{"compound": "Si substituting for Al at the coincidence interface of IrAl(110) with Ta-terminated WC-type TaN(0001)", "system": "one solute atom per 1.14 nm², matched at 9:16 surface cells, rotated by 5.9°, TaN strained by -0.4% and -4.2%", "method": "PBEsol", "remark": "not checked against measurements; an idealized interface, with no sites tried inside the TaN", "energy change on moving the solute from a substitutional site in bulk IrAl to the most stable segregation site [eV]": -0.96}
{"compound": "Sn substituting for Al at the Σ5 (310)[001] symmetric tilt grain boundary in IrAl with the CsCl structure", "system": "solute on the Al site 1.3 Å away from the interface plane, boundary area of 0.85 nm² per solute atom", "method": "r2SCAN", "remark": "not checked against measurements", "bulk-to-segregation-site energy difference for the solute, substitutional in bulk IrAl as reference (negative = exothermic segregation) [eV]": -1.48}